First-principles data

compound	symmetry	theory	result
CuU3O10	P-1	r²SCAN	hole eff. mass (8° from a) 2.7 m0; hole effective mass mh* at 11° from the b* axis 9.0 m0
Y5Mo2C7 (yttrium molybdenum carbide)	Cmmm, #65	r²SCAN	interband contribution to ε2 at 3 eV 13; interband contribution to ε2 at 5 eV 6.7
NaAgS5	P2/c	r2SCAN+rVV10	m*_DOS (electrons) 0.71 m0; electron effective density of states (Nc) at 300 K 1.5e+19 per cm³; energy distance from the lowest conduction band to the next 0.46 eV; effective mass (holes) 1.7 m0; valence-band density-of-states effective mass 2.4 m0; effective density of states for holes at T = 300 K 9.5e+19 per cm³
Sc3RhGa3Ge2 (scandium rhodium gallium germanide)	P-62m, #189	r²SCAN	Sc 3d PDOS per atom integrated over occupied states 1.9; Sc 3d-band center vs. EF (occupied states) -2.44 eV; Rh 4d PDOS per atom integrated over occupied states 8.4; Rh 4d-band center vs. EF (occupied states) -3.21 eV; Ga 4s PDOS per atom integrated over occupied states 1.0; Ga 4s-band center vs. EF (occupied states) -7.52 eV